First-principles data

r2SCAN meta-GGA predicts that TaCrGa in #74 has an electronic density of states N(E$_{F}$) with SO coupling of 0.60 per eV per atom. r2SCAN+U gives Ra$_{2}$ZnPuO$_{6}$ in #71 a largest on-site spin moment (sphere-integrated) of 2.13 μ_B. r2SCAN meta-GGA gives BaIn11 in I41/amd a Ba 5d contribution to N(E$_{F}$) in states per eV per Ba atom of 0.46, an In 5s contribution to N(E$_{F}$) in states per eV per In atom of 0.13 and an In 5p contribution to N(E$_{F}$) in states per eV per In atom of 0.29. r2SCAN meta-GGA gives Y$_{3}$S$_{2}$ in #167 a V/N of 24.6 Å^3/atom. r2SCAN meta-GGA gives VCoRu$_{2}$ in #123 a net spin moment of 0.00 μ_B/atom. r2SCAN meta-GGA gives Ba$_{2}$Cu$_{3}$Zn in #69 a Ba 5d contribution to N(E$_{F}$) in states per eV per Ba atom of 0.95, a Cu 3d contribution to N(E$_{F}$) in states per eV per Cu atom of 0.070 and a Zn 3d contribution to N(E$_{F}$) in states per eV per Zn atom of 0.006. r2SCAN meta-GGA predicts that MnAu5 in P4/mmm has an imaginary dielectric function ε$_{2}$ (interband only) at 0.5 eV of 51, an imaginary dielectric function ε$_{2}$ (interband only) at 0.75 eV of 40, an imaginary dielectric function ε$_{2}$ (interband only) at 1 eV of 29, an imaginary dielectric function ε$_{2}$ (interband only) at 1.25 eV of 14, an imaginary dielectric function ε$_{2}$ (interband only) at 1.5 eV of 9.9 and an imaginary dielectric function ε$_{2}$ (interband only) at 2 eV of 5.4. r2SCAN meta-GGA gives Gd3(BO3)S3 in P-1 a paramagnetic Curie temperature θ$_{p}$ of -9.4 K.